{"formula": "hexagonal silver copper gallium oxide (AgCuGa2O4)", "sg": "P-6m2", "xc": "HSE", "computed minimum vertical gap between the valence and conduction bands [eV]": 3.01, "computed E_g (with SOC) [eV]": 1.63}
{"formula": "orthorhombic SrSnSeS2", "sg": "Pnma", "xc": "HSE06+D3", "computed minimum vertical gap between the valence and conduction bands [eV]": 1.47, "computed E_g (with SOC) [eV]": 1.40, "volumetric mass density [g/cc]": 5.12, "E_hull (compound itself excluded from the hull) [meV atom⁻¹]": 11}
{"formula": "monoclinic lutetium gold scandium selenide (LuAu2ScSe4)", "sg": "P21/c", "xc": "r2SCANh", "computed minimum vertical gap between the valence and conduction bands [eV]": 2.32, "volumetric mass density [g/cc]": 7.84}
{"formula": "rhombohedral silver zinc indium fluoride (AgZnInF6)", "sg": "R3", "xc": "HSE", "computed minimum vertical gap between the valence and conduction bands [eV]": 4.35}